Simulation summary

Rh-Rh contact between fcc (001) faces with interfacial O at 6.9 at/nm², listed from the bottom up, close-packed rows parallel by LAK + Landauer transport (remark: the same calculation in r2SCAN missed its lab check on sharp joins of pure metals; an idealized interface; a lower structure may exist) => specific resistance 0.316 fΩ m², mean electron reflection probability 43.2 %, Landauer conductance per area 1.367 ×10¹⁵ S/m²
hcp Ru(0001) / 15.9 O atoms per nm² / fcc Rh(111) junction, listed from the bottom up, strained by up to 0.3%, close-packed rows parallel by r²SCAN + Landauer transport (remark: this method missed its lab check on sharp joins of pure metals; an idealized interface; it has moments that may be an artifact) => specific resistance 0.804 fΩ m², mean electron reflection probability (incident from the lower Ru) 56.0 %, mean electron reflection probability (incident from the upper Rh) 65.3 %, Landauer conductance per area 0.7543 ×10¹⁵ S/m²
Σ13 (001) twist grain boundary in fcc Al by PBEsol + Landauer transport (remark: the same calculation in r2SCAN missed its lab check) => specific resistance 0.186 fΩ m², mean electron reflection probability 22.3 %, Landauer conductance per area 1.197 ×10¹⁵ S/m²
the Σ7 (321)[-111] symmetric tilt grain boundary in bcc V by LAK + Landauer transport (remark: the same calculation in r2SCAN missed its lab check) => specific resistance 0.644 fΩ m², mean electron reflection probability 56.7 %, Landauer conductance per area 0.8815 ×10¹⁵ S/m²